According to LAK on r2SCAN geometries, an O atom (neighbours Ga at 1.77 Å (which has 4 O), Ga at 1.79 Å (4 O); 2.89 Å from the defect) at an O vacancy holding one H (charge -1; as H on metal; the missing O was bonded to 2 In and 2 Ga; nearest metals Ga at 1.8 Å, Ga at 2.3 Å, In at 2.5 Å, Zn at 3.4 Å and In at 3.5 Å) in amorphous InGaZnO<sub>4</sub> generated with a cooling rate of 270 K/ps (remark: such values missed their lab check; a learned potential made the glass; the structure isn't a minimum in HSE06; it may ionize in a larger cell; metals trap two of the electrons, and in HSE06 such forms are almost never as stable as charge +1; includes a lasting rearrangement of the glass) has a NQCC C_Q for ¹⁷O of -5.64 MHz and a quadrupolar asymmetry of 0.33.